Calculated properties

Task: estimate the DFT-r2SCAN result for Fe67Y20B13 metallic glass (remark: a learned potential made the glass).
Answer: mass density ρm 6.343 g/cm^3, average number of nearest neighbors per atom 11.7, average bond distance 2.708 Å and formation energy E_f 0.0706 eV atom⁻¹

Task: estimate the a learned potential result for a-Ga15Ge40S45.
Answer: ρ_mass 3.766 g/cm^3, total atom concentration 42.05 atoms/nm³ and average number of nearest neighbors per atom 3.222

Q: What does DFT-r2SCAN give for Mo50Ni25P25 metallic glass (at.%) (remark: a learned potential made the glass)?
A: The mass density ρm is 8.598 g/cm^3, the average number of nearest neighbors per atom is 11.8, the average bond distance is 2.669 Å and the formation energy E_f is -0.214 eV atom⁻¹.

Q: What does DFT-r2SCAN give for Fe51Co37Ta12 metallic glass (remark: a learned potential made the glass)?
A: The mass density ρm is 9.708 g/cm^3, the average number of nearest neighbors per atom is 12.7, the average bond distance is 2.610 Å and the formation energy E_f is 0.0679 eV atom⁻¹.

Task: estimate the r²SCAN+rVV10 result for amorphous Si15Ge5Te45S35 (remark: a learned potential made the glass).
Answer: mass density ρm 3.930 g/cm^3, modulus of elasticity 14.7 GPa, average number of nearest neighbors per atom 2.46, average bond distance 2.419 Å and formation energy E_f -0.249 eV atom⁻¹

Q: What does r²SCAN+rVV10 give for a-Ge25Te15Se60 (remark: a learned potential made the glass)?
A: The mass density ρm is 4.400 g/cm^3, the modulus of elasticity is 14.6 GPa, the average number of nearest neighbors per atom is 2.52, the average bond distance is 2.431 Å and the formation energy E_f is -0.124 eV atom⁻¹.

Q: What does DFT-r2SCAN give for W55Ir40Au5 metallic glass (remark: a learned potential made the glass)?
A: The mass density ρm is 19.69 g/cm^3, the average number of nearest neighbors per atom is 12.1, the average bond distance is 2.809 Å and the formation energy E_f is 0.121 eV atom⁻¹.

Task: estimate the r²SCAN+rVV10 result for amorphous Zn61Ge30Sn9 oxide (remark: a learned potential made the glass).
Answer: mass density ρm 5.279 g/cm^3, modulus of elasticity 85.7 GPa, average cation coordination number 4.47, average bond distance 1.940 Å and formation energy E_f -1.66 eV atom⁻¹

Q: What does DFT-r2SCAN give for Co64Ni15Ge7B14 metallic glass (remark: a learned potential made the glass)?
A: The mass density ρm is 8.493 g/cm^3, the average number of nearest neighbors per atom is 12.0, the average bond distance is 2.436 Å and the formation energy E_f is 0.0458 eV atom⁻¹.

Q: What does r²SCAN+rVV10 give for amorphous Ta50Nb25Ti25 oxide (remark: a learned potential made the glass)?
A: The mass density ρm is 5.849 g/cm^3, the modulus of elasticity is 82.4 GPa, the average cation coordination number is 5.59, the average bond distance is 1.945 Å and the formation energy E_f is -3.03 eV atom⁻¹.

Q: What does r²SCAN+rVV10 give for a-(Nb2O5)0.307(TiO2)0.614(SiO2)0.078 (remark: a learned potential made the glass)?
A: The mass density ρm is 4.094 g/cm^3, the modulus of elasticity is 83.9 GPa, the average cation coordination number is 5.40, the average bond distance is 1.922 Å and the formation energy E_f is -3.04 eV atom⁻¹.

Task: estimate the r²SCAN+rVV10 result for a-Hf0.9Al0.1O0.78N0.78 (remark: a learned potential made the glass).
Answer: mass density ρm 9.507 g/cm^3, modulus of elasticity 166 GPa, average cation coordination number 5.67, average bond distance 2.109 Å and formation energy E_f -2.64 eV atom⁻¹

Task: estimate the r²SCAN+rVV10 result for a-Hf0.5Lu0.39Si0.11O0.722N0.722 (remark: a learned potential made the glass).
Answer: mass density ρm 9.176 g/cm^3, modulus of elasticity 139 GPa, average cation coordination number 5.59, average bond distance 2.157 Å and formation energy E_f -2.63 eV atom⁻¹

Q: What does r²SCAN+rVV10 give for a-Ge32Te20S48 (remark: a learned potential made the glass)?
A: The mass density ρm is 3.648 g/cm^3, the modulus of elasticity is 20.8 GPa, the average number of nearest neighbors per atom is 2.67, the average bond distance is 2.355 Å and the formation energy E_f is -0.192 eV atom⁻¹.

Q: What does r²SCAN+rVV10 give for amorphous Al70Si30 oxide (remark: a learned potential made the glass)?
A: The mass density ρm is 2.934 g/cm^3, the modulus of elasticity is 117 GPa, the average cation coordination number is 4.43, the average bond distance is 1.761 Å and the formation energy E_f is -3.11 eV atom⁻¹.

Q: What does r²SCAN+rVV10 give for a-Ge30Te21S49 (remark: a learned potential made the glass)?
A: The mass density ρm is 3.560 g/cm^3, the modulus of elasticity is 17.2 GPa, the average number of nearest neighbors per atom is 2.62, the average bond distance is 2.349 Å and the formation energy E_f is -0.190 eV atom⁻¹.

Task: estimate the r²SCAN+rVV10 result for amorphous Sb49S27Se24 (remark: a learned potential made the glass).
Answer: mass density ρm 4.898 g/cm^3, modulus of elasticity 20.8 GPa, average number of nearest neighbors per atom 2.58, average bond distance 2.629 Å and formation energy E_f -0.139 eV atom⁻¹

Task: estimate the r²SCAN+rVV10 result for a-Sb60P10Te9S21 (remark: a learned potential made the glass).
Answer: mass density ρm 5.295 g/cm^3, modulus of elasticity 27.7 GPa, average number of nearest neighbors per atom 2.84, average bond distance 2.713 Å and formation energy E_f 0.0224 eV atom⁻¹

Task: estimate the DFT-r2SCAN result for amorphous W63B37 (remark: a learned potential made the glass).
Answer: mass density ρm 15.99 g/cm^3, average number of nearest neighbors per atom 11.5, average bond distance 2.603 Å and formation energy E_f 0.0417 eV atom⁻¹

Task: estimate the r²SCAN+rVV10 result for a-(HfO2)0.568(Ta2O5)0.235(SiO2)0.198 (remark: a learned potential made the glass).
Answer: mass density ρm 7.450 g/cm^3, modulus of elasticity 105 GPa, average cation coordination number 5.64, average bond distance 1.989 Å and formation energy E_f -3.30 eV atom⁻¹

Task: estimate the r²SCAN+rVV10 result for a-(SiO2)0.817(Y2O3)0.101(P2O5)0.083 (remark: a learned potential made the glass).
Answer: mass density ρm 2.768 g/cm^3, modulus of elasticity 68.6 GPa, average cation coordination number 4.32, average bond distance 1.764 Å and formation energy E_f -3.02 eV atom⁻¹

Task: estimate the DFT-r2SCAN result for Co38Fe27B35 metallic glass (remark: a learned potential made the glass).
Answer: mass density ρm 7.527 g/cm^3, average number of nearest neighbors per atom 11.8, average bond distance 2.345 Å and formation energy E_f -0.0461 eV atom⁻¹

Q: What does r²SCAN+rVV10 give for amorphous Ti74Pb26 oxide (remark: a learned potential made the glass)?
A: The mass density ρm is 5.493 g/cm^3, the modulus of elasticity is 91.5 GPa, the average cation coordination number is 5.85, the average bond distance is 2.124 Å and the formation energy E_f is -2.95 eV atom⁻¹.

Q: What does r²SCAN+rVV10 give for amorphous Hf85Lu15 oxynitride with 50% N (remark: a learned potential made the glass)?
A: The mass density ρm is 10.03 g/cm^3, the modulus of elasticity is 153 GPa, the average cation coordination number is 5.83, the average bond distance is 2.157 Å and the formation energy E_f is -2.70 eV atom⁻¹.

Task: estimate the r²SCAN+rVV10 result for a-Ag5Te40Se55 (remark: a learned potential made the glass).
Answer: mass density ρm 5.318 g/cm^3, modulus of elasticity 19.6 GPa, average number of nearest neighbors per atom 2.47, average bond distance 2.630 Å and formation energy E_f 0.0893 eV atom⁻¹

Q: What does r²SCAN+rVV10 give for a-In11Ge25Si20Se44 (remark: a learned potential made the glass)?
A: The mass density ρm is 4.503 g/cm^3, the modulus of elasticity is 36.0 GPa, the average number of nearest neighbors per atom is 3.13, the average bond distance is 2.479 Å and the formation energy E_f is -0.211 eV atom⁻¹.

Task: estimate the r²SCAN+rVV10 result for amorphous Zn51W20Si19Ge10 oxide (remark: a learned potential made the glass).
Answer: mass density ρm 5.253 g/cm^3, modulus of elasticity 70.0 GPa, average cation coordination number 4.45, average bond distance 1.876 Å and formation energy E_f -2.10 eV atom⁻¹

Task: estimate the a learned potential result for a-La0.4Si0.35Ta0.25O0.963N0.642.
Answer: ρ_mass 5.938 g/cm^3, total atom concentration 68.98 atoms/nm³ and average cation coordination number 5.644

Q: What does r²SCAN+rVV10 give for amorphous Ga27Zn27Ge26W20 oxide (remark: a learned potential made the glass)?
A: The mass density ρm is 5.407 g/cm^3, the modulus of elasticity is 67.7 GPa, the average cation coordination number is 4.60, the average bond distance is 1.877 Å and the formation energy E_f is -1.90 eV atom⁻¹.

Task: estimate the r²SCAN+rVV10 result for amorphous Si79Al21 oxynitride with 60% N (remark: a learned potential made the glass).
Answer: mass density ρm 2.924 g/cm^3, modulus of elasticity 190 GPa, average cation coordination number 4.05, average bond distance 1.736 Å and formation energy E_f -1.79 eV atom⁻¹

Q: What does r²SCAN+rVV10 give for a-(In2O3)0.6(Ga2O3)0.26(Al2O3)0.14 (remark: a learned potential made the glass)?
A: The mass density ρm is 6.024 g/cm^3, the modulus of elasticity is 110 GPa, the average cation coordination number is 5.22, the average bond distance is 2.052 Å and the formation energy E_f is -2.03 eV atom⁻¹.

Task: estimate the a learned potential result for a-Ge11.5Sb24S64.5.
Answer: ρ_mass 3.439 g/cm^3 and total atom concentration 35.56 atoms/nm³